Relaxed structures from a DFT study of Li on Zn's site at the Zn core of the 30° Shockley partial in ZnS (F-43m)

They can include metastable forms and reference structures, such as a clean host or a free molecule. Learned potentials proposed many of the starting structures, and made any amorphous part.

The defect in the perfect supercell (LiS288Zn287), relaxed in r2SCAN:
576
Lattice="19.8046 -18.672 0 19.8046 18.672 0 0 0 15.2456" pbc="T T T"
S 19.807 -16.338 0
Zn 22.006 -15.561 0
S 15.404 -13.226 0
S 22.005 -13.227 0.001
Zn 17.605 -12.449 0
Zn 24.207 -12.447 0
S 11.003 -10.115 0
S 17.604 -10.114 0
S 24.203 -10.115 0.001
Zn 13.204 -9.338 0
Zn 19.806 -9.337 0.001
S 13.204 -7.003 0
S 19.804 -7.002 0.001
S 26.392 -7.002 0.007
Zn 8.803 -6.225 0
Zn 15.405 -6.224 0
Zn 22.007 -6.225 0
S 8.804 -3.89 0
S 15.405 -3.89 0
S 22.007 -3.89 0
S 28.612 -3.894 0.001
Zn 4.401 -3.112 0
Zn 11.004 -3.112 0
Zn 17.606 -3.112 0
S 4.403 -0.778 0
S 11.004 -0.778 0
S 17.605 -0.778 0
S 24.207 -0.779 -0.001
S 30.804 -0.769 0.005
S 37.412 -0.778 -0.001
Zn 0 -0.002 0
Zn 6.603 0 0
Zn 13.204 0.002 0
Zn 19.806 0.001 -0.001
S 6.603 2.333 0
S 13.203 2.335 0
S 19.804 2.335 0
S 26.407 2.332 -0.001
S 33.009 2.335 0
Zn 8.803 3.115 0.001
Zn 15.403 3.116 0
Zn 22.005 3.113 -0.001
Zn 28.608 3.109 -0.001
Zn 35.209 3.109 -0.001
S 8.803 5.445 0
S 15.402 5.446 0
S 22.004 5.447 -0.001
S 28.607 5.446 0
Zn 11.003 6.238 -0.001
Zn 17.599 6.232 0
Zn 24.204 6.224 -0.001
Zn 30.808 6.221 0
S 17.601 8.562 -0.001
S 24.206 8.558 0
Zn 19.797 9.34 -0.001
Zn 26.405 9.335 0
Zn 13.206 9.372 0.01
S 13.22 11.661 0.025
S 19.807 11.673 -0.001
S 26.408 11.67 0
Zn 15.373 12.432 0.009
Zn 22.004 12.449 -0.001
S 22.008 14.783 0
Zn 18.704 -15.563 1.905
S 18.705 -13.227 1.906
S 25.308 -13.225 1.906
Zn 14.304 -12.45 1.906
Zn 20.906 -12.449 1.906
S 14.304 -10.115 1.906
S 20.904 -10.115 1.907
S 27.509 -10.111 1.904
Zn 9.902 -9.338 1.906
Zn 16.505 -9.337 1.906
Zn 23.107 -9.336 1.906
Zn 29.714 -9.325 1.895
S 9.904 -7.003 1.906
S 16.504 -7.003 1.906
S 23.099 -7.002 1.909
S 29.708 -6.996 1.902
Zn 12.104 -6.225 1.906
Zn 18.705 -6.225 1.906
Zn 25.303 -6.225 1.907
Zn 31.931 -6.242 1.883
S 5.503 -3.89 1.906
S 12.104 -3.89 1.906
S 18.705 -3.89 1.906
S 25.306 -3.889 1.906
S 31.904 -3.893 1.901
Zn 7.703 -3.112 1.906
Zn 14.305 -3.111 1.906
Zn 20.908 -3.113 1.905
Zn 27.515 -3.12 1.896
Zn 34.101 -3.124 1.893
S 1.103 -0.777 1.906
S 7.704 -0.778 1.906
S 14.304 -0.778 1.906
S 20.905 -0.778 1.905
S 27.506 -0.78 1.906
S 34.108 -0.782 1.902
Zn 3.302 0.001 1.906
Zn 9.903 0.001 1.906
Zn 16.505 0.001 1.905
Zn 23.108 -0.001 1.904
Zn 29.707 -0.001 1.905
Zn 36.306 -0.006 1.903
S 3.303 2.334 1.906
S 9.903 2.334 1.907
S 16.504 2.334 1.905
S 23.105 2.334 1.905
S 29.706 2.337 1.907
S 36.309 2.332 1.905
Zn 5.503 3.114 1.906
Zn 12.103 3.116 1.906
Zn 18.704 3.115 1.905
Zn 25.307 3.11 1.904
Zn 31.908 3.108 1.905
S 12.102 5.446 1.905
S 18.703 5.448 1.905
S 25.306 5.445 1.905
S 31.908 5.445 1.906
Zn 7.705 6.23 1.904
Zn 14.304 6.224 1.909
Zn 20.902 6.227 1.905
Zn 27.506 6.222 1.905
S 14.307 8.547 1.913
S 20.904 8.56 1.904
S 27.507 8.557 1.905
Zn 16.497 9.343 1.907
Zn 23.103 9.337 1.905
S 16.519 11.672 1.912
S 23.108 11.671 1.905
Zn 18.707 12.449 1.908
Zn 25.306 12.448 1.905
S 18.707 14.784 1.904
Zn 20.904 15.56 1.905
S 19.806 -16.339 3.811
Zn 22.006 -15.56 3.811
S 15.404 -13.228 3.811
S 22.007 -13.226 3.812
Zn 17.605 -12.45 3.812
Zn 24.208 -12.446 3.811
S 11.003 -10.115 3.811
S 17.604 -10.115 3.812
S 24.207 -10.113 3.811
Zn 13.203 -9.338 3.812
Zn 19.806 -9.337 3.812
Zn 26.411 -9.334 3.809
S 13.203 -7.003 3.811
S 19.802 -7.002 3.812
S 26.406 -7 3.811
Zn 8.803 -6.224 3.811
Zn 15.404 -6.225 3.812
Zn 22.004 -6.224 3.813
Zn 28.613 -6.227 3.802
S 8.804 -3.89 3.811
S 15.404 -3.89 3.811
S 22.005 -3.889 3.812
S 28.606 -3.89 3.809
S 35.206 -3.891 3.808
Zn 4.402 -3.111 3.812
Zn 11.004 -3.112 3.812
Zn 17.606 -3.112 3.811
Zn 24.208 -3.113 3.81
Zn 30.811 -3.12 3.801
S 4.404 -0.777 3.812
S 11.004 -0.778 3.812
S 17.605 -0.778 3.811
S 24.205 -0.777 3.811
S 30.806 -0.779 3.81
S 37.409 -0.779 3.81
Zn -0.002 -0.002 3.811
Zn 6.603 0.002 3.812
Zn 13.204 0.002 3.812
Zn 19.806 0.001 3.811
Zn 26.407 -0.004 3.81
Zn 33.008 -0.008 3.807
S 6.604 2.335 3.812
S 13.203 2.334 3.812
S 19.804 2.335 3.811
S 26.405 2.333 3.811
S 33.008 2.331 3.811
Zn 8.804 3.117 3.812
Zn 15.405 3.112 3.813
Zn 22.005 3.113 3.81
Zn 28.606 3.111 3.812
Zn 35.208 3.107 3.811
S 8.804 5.449 3.811
S 15.406 5.442 3.815
S 22.005 5.447 3.81
S 28.606 5.447 3.811
Zn 11.005 6.232 3.81
Zn 17.603 6.227 3.812
Zn 24.204 6.224 3.811
Zn 30.807 6.221 3.811
S 11.003 8.563 3.809
S 17.606 8.558 3.812
S 24.206 8.558 3.811
Zn 13.207 9.342 3.809
Zn 19.803 9.338 3.812
Zn 26.405 9.336 3.811
S 13.203 11.672 3.822
S 19.812 11.671 3.814
S 26.409 11.67 3.811
Zn 15.401 12.443 3.807
Zn 22.008 12.449 3.812
S 22.008 14.783 3.811
Zn 17.599 15.556 3.809
Zn 18.705 -15.562 5.717
S 18.705 -13.227 5.717
S 25.308 -13.224 5.717
Zn 14.304 -12.451 5.717
Zn 20.907 -12.448 5.717
S 14.303 -10.116 5.717
S 20.906 -10.114 5.717
S 27.508 -10.111 5.717
Zn 9.902 -9.337 5.717
Zn 16.504 -9.338 5.717
Zn 23.109 -9.335 5.717
S 9.904 -7.003 5.717
S 16.502 -7.003 5.717
S 23.105 -7.001 5.717
S 29.704 -6.998 5.716
Zn 12.104 -6.225 5.717
Zn 18.703 -6.224 5.717
Zn 25.309 -6.225 5.717
Zn 31.908 -6.224 5.718
S 5.504 -3.889 5.717
S 12.104 -3.891 5.717
S 18.704 -3.89 5.717
S 25.305 -3.889 5.716
S 31.904 -3.887 5.715
Zn 7.703 -3.111 5.717
Zn 14.305 -3.112 5.718
Zn 20.906 -3.112 5.717
Zn 27.51 -3.116 5.715
Zn 34.106 -3.119 5.716
S 1.101 -0.778 5.717
S 7.704 -0.777 5.717
S 14.304 -0.778 5.717
S 20.904 -0.777 5.717
S 27.506 -0.779 5.715
S 34.107 -0.78 5.716
Zn 3.301 0 5.717
Zn 9.904 0.003 5.717
Zn 16.506 -0.001 5.718
Zn 23.106 0 5.717
Zn 29.708 -0.005 5.715
Zn 36.307 -0.005 5.716
S 3.303 2.334 5.717
S 9.904 2.336 5.717
S 16.506 2.332 5.718
S 23.104 2.335 5.717
S 29.706 2.333 5.716
S 36.309 2.332 5.717
Zn 5.503 3.114 5.717
Zn 12.104 3.117 5.718
Zn 18.705 3.113 5.718
Zn 25.305 3.111 5.716
Zn 31.908 3.107 5.716
S 12.103 5.449 5.718
S 18.705 5.446 5.718
S 25.305 5.446 5.717
S 31.907 5.444 5.717
Zn 7.705 6.229 5.718
Zn 14.304 6.228 5.718
Zn 20.904 6.225 5.717
Zn 27.505 6.224 5.717
S 14.305 8.558 5.718
S 20.907 8.558 5.717
S 27.506 8.559 5.717
Zn 9.907 9.341 5.717
Zn 16.503 9.339 5.717
Zn 23.105 9.336 5.717
S 16.507 11.671 5.717
S 23.111 11.67 5.717
Zn 18.704 12.448 5.717
Zn 25.309 12.449 5.717
S 18.704 14.783 5.716
Zn 20.903 15.559 5.717
S 19.806 -16.338 7.623
Zn 22.006 -15.56 7.623
S 15.404 -13.228 7.623
S 22.007 -13.226 7.623
Zn 17.605 -12.45 7.623
Zn 24.208 -12.446 7.624
S 11.003 -10.115 7.623
S 17.604 -10.115 7.623
S 24.207 -10.113 7.623
Zn 13.203 -9.338 7.623
Zn 19.806 -9.337 7.623
Zn 26.411 -9.333 7.626
S 13.203 -7.003 7.623
S 19.802 -7.002 7.622
S 26.405 -7 7.621
Zn 8.803 -6.224 7.623
Zn 15.404 -6.224 7.623
Zn 22.004 -6.224 7.621
Zn 28.613 -6.226 7.63
S 8.804 -3.89 7.623
S 15.404 -3.89 7.623
S 22.005 -3.889 7.622
S 28.605 -3.889 7.62
S 35.207 -3.89 7.623
Zn 4.402 -3.111 7.622
Zn 11.004 -3.111 7.623
Zn 17.606 -3.112 7.624
Zn 24.208 -3.113 7.623
Zn 30.811 -3.119 7.629
S 4.404 -0.777 7.622
S 11.004 -0.778 7.623
S 17.605 -0.778 7.624
S 24.204 -0.777 7.622
S 30.806 -0.778 7.62
S 37.409 -0.779 7.623
Zn -0.001 -0.002 7.623
Zn 6.603 0.002 7.623
Zn 13.204 0.002 7.623
Zn 19.806 0.001 7.624
Zn 26.407 -0.003 7.622
Zn 33.008 -0.007 7.624
S 6.604 2.335 7.623
S 13.204 2.335 7.623
S 19.805 2.335 7.624
S 26.405 2.334 7.621
S 33.008 2.331 7.622
Zn 8.804 3.117 7.623
Zn 15.405 3.112 7.623
Zn 22.005 3.113 7.624
Zn 28.606 3.111 7.62
Zn 35.208 3.108 7.623
S 8.804 5.449 7.624
S 15.405 5.443 7.622
S 22.005 5.447 7.624
S 28.606 5.447 7.621
Zn 11.004 6.233 7.625
Zn 17.603 6.227 7.623
Zn 24.205 6.224 7.623
Zn 30.807 6.222 7.622
S 11.003 8.563 7.625
S 17.606 8.559 7.622
S 24.206 8.558 7.623
Zn 13.206 9.343 7.627
Zn 19.803 9.338 7.623
Zn 26.405 9.336 7.623
S 13.203 11.673 7.614
S 19.812 11.671 7.62
S 26.409 11.67 7.623
Zn 15.401 12.444 7.626
Zn 22.008 12.449 7.622
S 22.008 14.783 7.622
Zn 17.6 15.556 7.624
Zn 18.704 -15.562 9.529
S 18.705 -13.227 9.528
S 25.308 -13.225 9.529
Zn 14.304 -12.45 9.528
Zn 20.906 -12.449 9.529
S 14.304 -10.115 9.528
S 20.904 -10.115 9.528
S 27.509 -10.11 9.53
Zn 9.902 -9.337 9.529
Zn 16.505 -9.337 9.529
Zn 23.107 -9.336 9.529
Zn 29.714 -9.323 9.54
S 9.904 -7.003 9.529
S 16.504 -7.002 9.529
S 23.099 -7.002 9.525
S 29.707 -6.995 9.53
Zn 12.104 -6.224 9.529
Zn 18.706 -6.225 9.529
Zn 25.302 -6.225 9.526
S 5.504 -3.89 9.528
S 12.104 -3.89 9.529
S 18.705 -3.89 9.529
S 25.305 -3.889 9.526
S 31.903 -3.891 9.528
Zn 7.703 -3.112 9.528
Zn 14.305 -3.111 9.529
Zn 20.908 -3.113 9.529
Zn 27.514 -3.119 9.535
Zn 34.101 -3.124 9.538
S 1.103 -0.777 9.528
S 7.704 -0.778 9.528
S 14.304 -0.777 9.529
S 20.906 -0.778 9.529
S 27.506 -0.779 9.525
S 34.107 -0.781 9.529
Zn 3.302 0.001 9.528
Zn 9.903 0.001 9.528
Zn 16.505 0.001 9.529
Zn 23.108 -0.001 9.53
Zn 29.706 0.001 9.525
Zn 36.306 -0.005 9.53
S 3.303 2.335 9.528
S 9.903 2.334 9.528
S 16.504 2.334 9.53
S 23.106 2.334 9.529
S 29.706 2.339 9.525
S 36.309 2.332 9.528
Zn 5.503 3.115 9.529
Zn 12.103 3.116 9.529
Zn 18.704 3.115 9.53
Zn 25.307 3.11 9.529
Zn 31.908 3.109 9.528
S 12.102 5.447 9.53
S 18.703 5.448 9.53
S 25.306 5.445 9.529
S 31.908 5.446 9.528
Zn 7.705 6.231 9.531
Zn 14.304 6.225 9.528
Zn 20.903 6.227 9.529
Zn 27.506 6.223 9.528
S 14.307 8.549 9.523
S 20.904 8.56 9.53
S 27.507 8.558 9.529
Zn 16.498 9.343 9.528
Zn 23.103 9.337 9.529
S 16.519 11.673 9.522
S 23.108 11.671 9.529
Zn 18.708 12.45 9.526
Zn 25.307 12.448 9.529
S 18.708 14.784 9.528
Zn 20.904 15.56 9.528
Zn 31.93 -6.24 9.554
S 19.807 -16.338 11.434
Zn 22.006 -15.56 11.434
S 15.404 -13.226 11.434
S 22.005 -13.227 11.434
Zn 17.605 -12.449 11.434
Zn 24.207 -12.447 11.435
S 11.003 -10.115 11.434
S 17.604 -10.114 11.434
S 24.203 -10.115 11.434
Zn 13.204 -9.338 11.434
Zn 19.806 -9.337 11.434
Zn 26.408 -9.332 11.439
S 13.204 -7.003 11.434
S 19.804 -7.002 11.434
S 26.391 -7.002 11.425
Zn 8.803 -6.224 11.434
Zn 15.405 -6.224 11.435
Zn 22.007 -6.225 11.435
S 8.804 -3.89 11.434
S 15.405 -3.89 11.434
S 22.007 -3.89 11.434
S 28.611 -3.893 11.429
S 35.211 -3.891 11.437
Zn 4.401 -3.112 11.434
Zn 11.004 -3.111 11.434
Zn 17.606 -3.112 11.435
Zn 24.212 -3.116 11.436
S 4.404 -0.778 11.434
S 11.004 -0.778 11.434
S 17.605 -0.778 11.435
S 24.207 -0.779 11.434
S 30.803 -0.766 11.424
S 37.413 -0.777 11.433
Zn 0 -0.002 11.434
Zn 6.603 0.001 11.434
Zn 13.204 0.002 11.435
Zn 19.806 0.001 11.435
Zn 26.412 -0.006 11.435
Zn 33.006 -0.005 11.438
S 6.603 2.333 11.434
S 13.203 2.335 11.435
S 19.805 2.335 11.435
S 26.407 2.332 11.434
S 33.009 2.336 11.433
Zn 8.803 3.115 11.434
Zn 15.403 3.116 11.436
Zn 22.005 3.113 11.435
Zn 28.608 3.109 11.434
Zn 35.209 3.11 11.434
S 8.803 5.445 11.435
S 15.402 5.447 11.436
S 22.005 5.447 11.435
S 28.607 5.446 11.434
Zn 11.002 6.238 11.437
Zn 17.599 6.232 11.435
Zn 24.205 6.224 11.434
Zn 30.808 6.222 11.434
S 11.004 8.561 11.439
S 17.601 8.562 11.435
S 24.206 8.558 11.435
Zn 19.798 9.34 11.435
Zn 26.405 9.336 11.434
Zn 13.205 9.372 11.427
S 13.22 11.661 11.41
S 19.807 11.673 11.435
S 26.408 11.67 11.434
Zn 15.373 12.434 11.425
Zn 22.004 12.449 11.435
S 22.008 14.783 11.434
Zn 17.595 15.556 11.435
Zn 28.612 -6.241 11.463
Zn 30.825 -3.116 11.461
Zn 18.708 -15.559 13.34
S 18.706 -13.225 13.34
S 25.302 -13.231 13.34
Zn 14.304 -12.45 13.34
Zn 20.907 -12.448 13.34
S 14.304 -10.115 13.34
S 20.904 -10.114 13.34
S 27.496 -10.127 13.34
Zn 9.902 -9.338 13.34
Zn 16.505 -9.337 13.34
Zn 23.107 -9.336 13.34
Zn 29.693 -9.302 13.341
S 9.904 -7.003 13.34
S 16.504 -7.002 13.34
S 23.103 -7.002 13.34
S 29.674 -7.012 13.337
Zn 12.104 -6.225 13.34
Zn 18.706 -6.225 13.34
Zn 25.312 -6.23 13.34
Li 31.902 -6.229 13.343
S 5.504 -3.89 13.34
S 12.104 -3.89 13.34
S 18.706 -3.89 13.34
S 25.31 -3.892 13.339
S 31.909 -3.855 13.335
Zn 7.703 -3.112 13.34
Zn 14.305 -3.111 13.34
Zn 20.908 -3.113 13.34
Zn 27.522 -3.125 13.339
Zn 34.074 -3.115 13.338
S 1.103 -0.778 13.34
S 7.704 -0.778 13.34
S 14.304 -0.778 13.34
S 20.906 -0.778 13.34
S 27.51 -0.782 13.339
S 34.119 -0.766 13.338
Zn 3.301 -0.001 13.34
Zn 9.903 0.002 13.34
Zn 16.505 0.001 13.34
Zn 23.109 -0.002 13.34
Zn 29.714 -0.006 13.339
Zn 36.312 0.002 13.339
S 3.301 2.332 13.34
S 9.903 2.334 13.34
S 16.504 2.334 13.34
S 23.106 2.334 13.34
S 29.707 2.335 13.339
S 36.313 2.339 13.339
Zn 5.501 3.11 13.34
Zn 12.103 3.118 13.341
Zn 18.704 3.116 13.34
Zn 25.307 3.109 13.339
Zn 31.908 3.108 13.339
S 12.102 5.447 13.34
S 18.702 5.449 13.34
S 25.306 5.445 13.34
S 31.908 5.446 13.34
Zn 7.699 6.222 13.341
Zn 14.3 6.239 13.341
Zn 20.902 6.227 13.34
Zn 27.506 6.223 13.34
S 14.297 8.561 13.34
S 20.903 8.56 13.34
S 27.507 8.557 13.34
Zn 16.488 9.349 13.34
Zn 23.102 9.337 13.34
S 16.502 11.678 13.339
S 23.108 11.671 13.34
Zn 18.692 12.448 13.34
Zn 25.306 12.448 13.34
S 18.707 14.784 13.339
Zn 20.902 15.559 13.34
Zn 26.408 -9.332 15.241
Zn 28.614 -6.244 15.214
S 35.21 -3.892 15.239
Zn 24.212 -3.116 15.243
Zn 30.826 -3.12 15.214
Zn 26.412 -0.006 15.243
Zn 33.006 -0.006 15.24
S 11.005 8.561 15.24
Zn 17.594 15.555 15.243
